Computed values

Compound & Case & Method & Remark & Initial-state energy, EIS, with the lone neutral dangling bond and H2S in the gas phase as the energy zero [eV] \\
\hline
As dangling bond (back-bonds to one As, one Ga and one In) near Al2O3 on In0.5Ga0.5As(001) with an As-terminated surface & 1.4 Å into the In0.5Ga0.5As from interface 2, the lower As-terminated (001) face of In0.5Ga0.5As against Al2O3, total charge 0, reaction: among the atoms of As• + H2S, a step that forms As-S & HISS & one path at one site in one model; the start was held apart, and is no minimum; not checked against measurements & -0.06 \\